Calculated properties

MgAgAlSe3 in Cm (ordered, space group Cm, 57% unlike pairs) was studied in rev-vdW-DF2 (remark: doubtful: it includes the strain energy of another functional's geometry), where its relative energy taking the Cm atomic ordering with 71% unlike-species pairs as zero equals 60.45 meV/atom.

Within r2SCAN meta-GGA, Ta8Pb in I4/mmm is found to have a volume per atom of 18.7 Å3/atom.

Within DFT-LDA, Na2Nb2Se3Te in P3m1 is found to have an E_form of -0.98 eV atom⁻¹.

Within r2SCAN meta-GGA, WCu3 in Pmmn (keeping the WNi3 lattice) is found to have a calculated VBM–CBM gap of 0.00 eV.

Within HSE06 hybrid DFT, carbon dioxide (CO2) in P21/c is found to have a calculated Eg^dir of 8.562 eV and an orientationally averaged effective hole mass (harmonic average) of 1.680 m_0.

Within rev-vdW-DF2, C2Br4 in P21/c (pressure: 2 GPa) is found to have a volume per atom of 22.9 Å3/atom.

Within DFT (PBEsol), Sr2ZnPAs in Cmc21 is found to have a calculated VBM–CBM gap of 0.51 eV.

InGa3B3As7 in R3m was studied in PET-MAD-S 1.6 (machine-learned potential), where its C44 equals 46.70 GPa, its Poisson's ratio (Hill) equals 0.236, its Vickers hardness HV from an empirical formula equals 7.887 GPa, its vL (polycrystal) equals 5.295 km s⁻¹, its polycrystalline shear wave velocity equals 3.113 km s⁻¹ and its θD from the mean sound velocity equals 382.4 K.